DFT results

Zr2IrGa2 in P4/mnc, no. 128 / DFT (r2SCAN) / interband ε2 (0.5 eV) 23 / interband ε2 (0.75 eV) 25 / interband ε2 (1 eV) 26 / interband ε2 (1.25 eV) 30 / interband ε2 (1.5 eV) 28 / interband ε2 (2 eV) 21
PdPt3Ga2 in Pmc2_1, no. 26 / DFT (r2SCAN) / interband ε2 (0.5 eV) 55 / interband ε2 (0.75 eV) 42 / interband ε2 (1 eV) 34 / interband ε2 (1.25 eV) 37 / interband ε2 (1.5 eV) 34 / interband ε2 (2 eV) 21
Ba2Pt2Cu in Immm / DFT (r2SCAN) / interband ε2 (0.5 eV) 19 / interband ε2 (0.75 eV) 21 / interband ε2 (1 eV) 21 / interband ε2 (1.25 eV) 18 / interband ε2 (1.5 eV) 16 / interband ε2 (2 eV) 11
CaNi4Cu in P-6m2, no. 187 / DFT (r2SCAN) / interband ε2 (3 eV) 11 / interband ε2 (5 eV) 5.0
As2Se in P-3m1, no. 164 / r2SCAN+rVV10 / interband ε2 (0.5 eV) 19 / interband ε2 (0.75 eV) 14 / interband ε2 (1 eV) 15 / interband ε2 (1.25 eV) 16 / interband ε2 (1.5 eV) 21 / interband ε2 (2 eV) 32
ZrRhAu in I4mm, no. 107 / DFT (r2SCAN) / interband ε2 (3 eV) 28 / interband ε2 (5 eV) 11
YbNiGa2 in Cmcm, no. 63 / DFT (r2SCAN) / interband ε2 (3 eV) 13 / interband ε2 (5 eV) 7.3
BiInSbO6 in P42nm / DFT (r2SCAN) / interband ε2 (0.5 eV) 7.3 / interband ε2 (0.75 eV) 2.1 / interband ε2 (1 eV) 0.29 / interband ε2 (1.25 eV) 0.02 / interband ε2 (1.5 eV) 0.01 / interband ε2 (2 eV) 0.82
LaTaSe3 in C2/m / DFT (r2SCAN) / interband ε2 (0.5 eV) 4.1 / interband ε2 (0.75 eV) 3.1 / interband ε2 (1 eV) 3.4 / interband ε2 (1.25 eV) 2.8 / interband ε2 (1.5 eV) 2.6 / interband ε2 (2 eV) 3.8
Ag2HgGeSe4 in I-42m, no. 121 / r2SCAN+rVV10 / interband ε2 (3 eV) 4.9 / interband ε2 (5 eV) 6.7
Ti3Cr2Si3 in P6_3/mcm, no. 193 / DFT (r2SCAN) / interband ε2 (0.5 eV) 54 / interband ε2 (0.75 eV) 36 / interband ε2 (1 eV) 30 / interband ε2 (1.25 eV) 27 / interband ε2 (1.5 eV) 30 / interband ε2 (2 eV) 25
Ca2CuGa3 in Pmm2, no. 25 / DFT (r2SCAN) / interband ε2 (3 eV) 8.5 / interband ε2 (5 eV) 5.6
Sc3Ni8Al in R3m / DFT (r2SCAN) / interband ε2 (0.5 eV) 100 / interband ε2 (0.75 eV) 47 / interband ε2 (1 eV) 41 / interband ε2 (1.25 eV) 43 / interband ε2 (1.5 eV) 36 / interband ε2 (2 eV) 18
LaAuSb2 in I4/mmm, no. 139 / r2SCAN+rVV10 / interband ε2 (0.5 eV) 23 / interband ε2 (0.75 eV) 17 / interband ε2 (1 eV) 13 / interband ε2 (1.25 eV) 13 / interband ε2 (1.5 eV) 16 / interband ε2 (2 eV) 25
Zr3Pd2Zn4 in Cccm, no. 66 / DFT (r2SCAN) / interband ε2 (0.5 eV) 48 / interband ε2 (0.75 eV) 50 / interband ε2 (1 eV) 52 / interband ε2 (1.25 eV) 47 / interband ε2 (1.5 eV) 39 / interband ε2 (2 eV) 27
BaPtAuAl5 in Imm2, no. 44 / DFT (r2SCAN) / interband ε2 (3 eV) 15 / interband ε2 (5 eV) 5.8
Sr2Ru2BP2 in C2/m, no. 12 / DFT (r2SCAN) / interband ε2 (3 eV) 9.6 / interband ε2 (5 eV) 6.2
ScHfFe2 in P4/mmm, no. 123 / DFT (r2SCAN) / interband ε2 (3 eV) 15 / interband ε2 (5 eV) 10
Sc6Si2SbSe3 in C2/m / DFT (r2SCAN) / interband ε2 (0.5 eV) 1.1 / interband ε2 (0.75 eV) 5.2 / interband ε2 (1 eV) 10 / interband ε2 (1.25 eV) 14 / interband ε2 (1.5 eV) 15 / interband ε2 (2 eV) 13
ZrTaRu in Cmcm / DFT (r2SCAN) / interband ε2 (3 eV) 23 / interband ε2 (5 eV) 13
Y2Rh5As2 in P4/mmm, no. 123 / DFT (r2SCAN) / interband ε2 (0.5 eV) 54 / interband ε2 (0.75 eV) 50 / interband ε2 (1 eV) 44 / interband ε2 (1.25 eV) 45 / interband ε2 (1.5 eV) 32 / interband ε2 (2 eV) 19
Ba2Ag3Al5 in Ibam, no. 72 / DFT (r2SCAN) / interband ε2 (0.5 eV) 90 / interband ε2 (0.75 eV) 48 / interband ε2 (1 eV) 34 / interband ε2 (1.25 eV) 27 / interband ε2 (1.5 eV) 21 / interband ε2 (2 eV) 13
Ru2MoSi in P4/mmm, no. 123 / DFT (r2SCAN) / interband ε2 (0.5 eV) 18 / interband ε2 (0.75 eV) 19 / interband ε2 (1 eV) 18 / interband ε2 (1.25 eV) 17 / interband ε2 (1.5 eV) 23 / interband ε2 (2 eV) 34
Sc4Ga2Al5 in P2/m, no. 10 / DFT (r2SCAN) / interband ε2 (3 eV) 15 / interband ε2 (5 eV) 11